DFT results

crystal & space group & functional & result \\
\hline
BaBiAs & C2/m & r2SCAN+rVV10 & unscreened plasma energy of the conduction electrons 1.81 eV; lowest unscreened intraband plasma energy over electric-field directions 1.49 eV; lowest plasmon frequency 11.16 eV; absorptance averaged over the solar spectrum in the opaque limit 58 %; light transmittance τ_v of a 10 nm layer 39 %; hyperbolic spectral bandwidth Δ(ħω) 0.00 eV \\
Pt2Ge3 & P21/m & r²SCAN & unscreened plasma energy of the conduction electrons 4.65 eV; lowest unscreened intraband plasma energy over electric-field directions 3.30 eV; lowest plasmon frequency 18.63 eV; plasmonic figure of merit −ε′/ε″ at 633 nm 0.05; absorptance averaged over the solar spectrum in the opaque limit 40 %; light transmittance τ_v of a 10 nm layer 23 % \\
Ca2RuPdSn4 & Amm2 & r²SCAN & unscreened plasma energy of the conduction electrons 3.76 eV; lowest unscreened intraband plasma energy over electric-field directions 3.28 eV; lowest plasmon frequency 14.14 eV; absorptance averaged over the solar spectrum in the opaque limit 46 %; light transmittance τ_v of a 10 nm layer 27 %; hyperbolic spectral bandwidth Δ(ħω) 0.00 eV \\
DyRe2 & P63/mmc & r²SCAN & unscreened plasma energy of the conduction electrons 4.02 eV; lowest unscreened intraband plasma energy over electric-field directions 3.86 eV; lowest plasmon frequency 17.10 eV; plasmonic figure of merit −ε′/ε″ at 633 nm 0.27; absorptance averaged over the solar spectrum in the opaque limit 36 %; light transmittance τ_v of a 10 nm layer 18 % \\
Rh2NbIn & Fm-3m & r²SCAN & unscreened plasma energy of the conduction electrons 3.44 eV; lowest plasmon frequency 14.40 eV; absorptance averaged over the solar spectrum in the opaque limit 48 %; light transmittance τ_v of a 10 nm layer 23 %; average interband ε₂ between 800 and 2500 nm 30 \\
YMg7 & I4/mmm & r²SCAN & unscreened plasma energy of the conduction electrons 5.36 eV; lowest unscreened intraband plasma energy over electric-field directions 4.14 eV; lowest plasmon frequency 11.08 eV; plasmonic figure of merit −ε′/ε″ at 633 nm 0.94; absorptance averaged over the solar spectrum in the opaque limit 25 %; light transmittance τ_v of a 10 nm layer 21 % \\
Zr4MnRu3 & P4/mmm & r²SCAN & unscreened plasma energy of the conduction electrons 3.89 eV; lowest unscreened intraband plasma energy over electric-field directions 3.69 eV; lowest plasmon frequency 12.32 eV; absorptance averaged over the solar spectrum in the opaque limit 43 %; light transmittance τ_v of a 10 nm layer 22 %; hyperbolic spectral bandwidth Δ(ħω) 0.00 eV \\
ZrTi3Ru2 & P4/mmm & r²SCAN & unscreened plasma energy of the conduction electrons 3.83 eV; lowest unscreened intraband plasma energy over electric-field directions 3.07 eV; lowest plasmon frequency 10.10 eV; absorptance averaged over the solar spectrum in the opaque limit 41 %; light transmittance τ_v of a 10 nm layer 16 %; hyperbolic spectral bandwidth Δ(ħω) 0.00 eV \\
LaMg4Ni2 & P42/mnm & r²SCAN & unscreened plasma energy of the conduction electrons 3.42 eV; lowest unscreened intraband plasma energy over electric-field directions 3.08 eV; lowest plasmon frequency 11.53 eV; plasmonic figure of merit −ε′/ε″ at 633 nm 0.59; absorptance averaged over the solar spectrum in the opaque limit 31 %; light transmittance τ_v of a 10 nm layer 24 % \\
ZrAuAl2 & Cmcm & r²SCAN & unscreened plasma energy of the conduction electrons 3.79 eV; lowest unscreened intraband plasma energy over electric-field directions 3.51 eV; lowest plasmon frequency 15.56 eV; absorptance averaged over the solar spectrum in the opaque limit 45 %; light transmittance τ_v of a 10 nm layer 23 %; hyperbolic spectral bandwidth Δ(ħω) 0.00 eV \\
Ca5Ni9P7 & P-6 & r²SCAN & unscreened plasma energy of the conduction electrons 1.57 eV; lowest unscreened intraband plasma energy over electric-field directions 1.09 eV; lowest plasmon frequency 16.95 eV; absorptance averaged over the solar spectrum in the opaque limit 52 %; light transmittance τ_v of a 10 nm layer 34 %; hyperbolic spectral bandwidth Δ(ħω) 0.00 eV \\
Ag8Au2Zn & C2/m & r²SCAN & unscreened plasma energy of the conduction electrons 7.78 eV; lowest unscreened intraband plasma energy over electric-field directions 7.57 eV; plasmonic figure of merit −ε′/ε″ at 633 nm 7.6; absorptance averaged over the solar spectrum in the opaque limit 11 %; light transmittance τ_v of a 10 nm layer 56 %; hyperbolic spectral bandwidth Δ(ħω) 0.00 eV \\
SrIrSn3 & I4mm & r²SCAN & unscreened plasma energy of the conduction electrons 3.68 eV; lowest unscreened intraband plasma energy over electric-field directions 3.30 eV; lowest plasmon frequency 13.39 eV; absorptance averaged over the solar spectrum in the opaque limit 42 %; light transmittance τ_v of a 10 nm layer 26 %; hyperbolic spectral bandwidth Δ(ħω) 0.00 eV \\
Sr2MgAg4In3 & P-4m2 & r²SCAN & unscreened plasma energy of the conduction electrons 4.93 eV; lowest unscreened intraband plasma energy over electric-field directions 3.69 eV; lowest plasmon frequency 9.25 eV; plasmonic figure of merit −ε′/ε″ at 633 nm 1.5; absorptance averaged over the solar spectrum in the opaque limit 26 %; light transmittance τ_v of a 10 nm layer 44 % \\
Y2RhCu & P21/m & r²SCAN & unscreened plasma energy of the conduction electrons 3.89 eV; lowest unscreened intraband plasma energy over electric-field directions 3.05 eV; lowest plasmon frequency 12.52 eV; plasmonic figure of merit −ε′/ε″ at 633 nm 0.00; absorptance averaged over the solar spectrum in the opaque limit 42 %; light transmittance τ_v of a 10 nm layer 27 % \\
Mg4Pt15Al & P4/mmm & r²SCAN & unscreened plasma energy of the conduction electrons 5.37 eV; lowest unscreened intraband plasma energy over electric-field directions 4.68 eV; lowest plasmon frequency 20.29 eV; plasmonic figure of merit −ε′/ε″ at 633 nm 0.12; absorptance averaged over the solar spectrum in the opaque limit 32 %; light transmittance τ_v of a 10 nm layer 14 % \\
BaAgIn2Ga & I4mm & r²SCAN & unscreened plasma energy of the conduction electrons 5.21 eV; lowest unscreened intraband plasma energy over electric-field directions 4.57 eV; lowest plasmon frequency 10.62 eV; plasmonic figure of merit −ε′/ε″ at 633 nm 0.38; absorptance averaged over the solar spectrum in the opaque limit 39 %; light transmittance τ_v of a 10 nm layer 26 % \\
VRuIr2 & Ama2 & r²SCAN & unscreened plasma energy of the conduction electrons 4.26 eV; lowest unscreened intraband plasma energy over electric-field directions 3.99 eV; absorptance averaged over the solar spectrum in the opaque limit 34 %; light transmittance τ_v of a 10 nm layer 6 %; hyperbolic spectral bandwidth Δ(ħω) 0.00 eV; average interband ε₂ between 800 and 2500 nm 51 \\
IrPt2Zn4 & Cmmm & r²SCAN & unscreened plasma energy of the conduction electrons 4.68 eV; lowest unscreened intraband plasma energy over electric-field directions 3.58 eV; lowest plasmon frequency 13.70 eV; plasmonic figure of merit −ε′/ε″ at 633 nm 0.46; absorptance averaged over the solar spectrum in the opaque limit 35 %; light transmittance τ_v of a 10 nm layer 27 % \\
AgSb4 & P21/c & r2SCAN+rVV10 & unscreened plasma energy of the conduction electrons 3.06 eV; lowest unscreened intraband plasma energy over electric-field directions 2.80 eV; lowest plasmon frequency 14.99 eV; absorptance averaged over the solar spectrum in the opaque limit 50 %; light transmittance τ_v of a 10 nm layer 20 %; hyperbolic spectral bandwidth Δ(ħω) 0.00 eV \\
TaCoGa & P-6m2 & r²SCAN & unscreened plasma energy of the conduction electrons 4.55 eV; lowest unscreened intraband plasma energy over electric-field directions 3.68 eV; lowest plasmon frequency 19.55 eV; absorptance averaged over the solar spectrum in the opaque limit 46 %; light transmittance τ_v of a 10 nm layer 19 %; hyperbolic spectral bandwidth Δ(ħω) 0.00 eV \\
NbNiRh2 & P4/mmm & r²SCAN & unscreened plasma energy of the conduction electrons 4.44 eV; lowest unscreened intraband plasma energy over electric-field directions 4.04 eV; lowest plasmon frequency 9.57 eV; absorptance averaged over the solar spectrum in the opaque limit 37 %; light transmittance τ_v of a 10 nm layer 8 %; hyperbolic spectral bandwidth Δ(ħω) 0.00 eV \\
NiGa2 & Fm-3m & r²SCAN & unscreened plasma energy of the conduction electrons 8.56 eV; lowest plasmon frequency 14.79 eV; plasmonic figure of merit −ε′/ε″ at 633 nm 0.64; absorptance averaged over the solar spectrum in the opaque limit 27 %; light transmittance τ_v of a 10 nm layer 38 %; average interband ε₂ between 800 and 2500 nm 14 \\
LaNi2Si & R-3m & r²SCAN & unscreened plasma energy of the conduction electrons 4.97 eV; lowest unscreened intraband plasma energy over electric-field directions 3.20 eV; lowest plasmon frequency 13.68 eV; plasmonic figure of merit −ε′/ε″ at 633 nm 0.44; absorptance averaged over the solar spectrum in the opaque limit 40 %; light transmittance τ_v of a 10 nm layer 33 % \\